Calculated properties

| compound | symmetry | case | theory | remark | result |
|---|---|---|---|---|---|
| YScCu | I4mm | (110) surface, 11.7 Å film | r²SCAN | - | density of electronic states g(E) within roughly 0.2 eV on either side of the Fermi level 1.262 states/eV per atom |
| PdTeSe | #11 | - | PBEsol | - | density of electronic states g(E) within roughly 0.2 eV on either side of the Fermi level 0.478 states/eV per atom |
| Cu2ZnSnS4 | #82 | tellurium substitutional on zinc, substituted fraction x = 1/4 | HSE06 | - | calculated max. energy gap near E_F 1.034 eV; calculated electronic gap between occupied and empty levels 1.034 eV |
| CdIn2O4 | #141 | beryllium substitutional on indium, substituted fraction x = 1/8 | PBEsol | - | total spin magnetic moment of the cell 1 μ_B; maximum site-projected spin moment 0.251 μ_B |
| HfPt2S2Se4 | #156 | neutral selenium vacancy defect (site 3 of 4), 36 atoms per supercell | HSE06+D3(BJ) | - | calculated electronic gap between occupied and empty levels 0.138 eV |
| InAlBP3 | P3m1 | (11-20) surface, 7.4 Å film | LDA | - | electron affinity (EA) 4.6 eV |
| AuGeAs2 | #122 | silver substitutional on gold, substituted fraction x = 1/8 | r²SCAN | - | density of electronic states g(E) within roughly 0.4 eV on either side of the Fermi level 0.406 states/eV per atom |
| MgCd2ZnTe2S2 | #35 | - | HSE03 | doubtful: it includes the strain energy of another functional's geometry | excess enthalpy over a mechanical mixture of P-42m MgCd2ZnTe4 and P-42m MgCd2ZnS4 49.62 meV/atom |
| SnSSe | C2/m | sheet, 1 layer | r2SCAN+D3(BJ)-ATM | - | electron affinity (EA) 5.3 eV |
| Hf3Ta2NbN6 | #156 | neutral niobium vacancy defect, 48-atom supercell, referenced to the pure elements | PET-MAD-S 1.6 (machine-learned potential) | - | formation energy 3.2 eV |
| Ag3ZnIn3 | #194 | (0001) face, 8.9 Å thick film | HISS | - | vacuum work function 4.2 eV |
| YAgTe2O8 | #82 | - | DD-r2SCANH | - | calculated max. energy gap near E_F 2.844 eV; calculated electronic gap between occupied and empty levels 2.844 eV |
| CdIn4As4Se | #160 | - | r²SCAN | doubtful: the gap is so narrow that the bands may be crossed or inverted | calculated minimum direct band gap 0.102 eV |
| ordered Si0.5Ge0.5 | #12 | (001) face, H-terminated 13.4 Å slab | PBEsol | doubtful: the cell's symmetry or starting geometry may have kept it from a lower structure | ionization potential (IP) 4.6 eV |
| PtSn2 | P21/c | (001) surface, 12.0 Å film | HSE06 | - | vacuum work function 4.4 eV |
| ordered PtGe0.5Si0.5 | #26 | - | optPBE-vdW | - | density of electronic states g(E) within roughly 0.4 eV on either side of the Fermi level 0.267 states/eV per atom |